Calculated properties

compound & symmetry & method & intrinsic resistivity at 300 K [μΩ-cm] \\
\hline
AsSc$_2$Te & P6$_3$/mmc, no. 194 & DFT-r2SCAN & 26.1 \\
AlCaScSi$_2$ & Pnma, no. 62 & DFT-r2SCAN & 29.6 \\
ScSe & P6$_3$/mmc, no. 194 & DFT-PBEsol & 52.9 \\
Ag$_2$Li$_2$Pt & R$\bar{3}$m, no. 166 & DFT-r2SCAN & 4.0 \\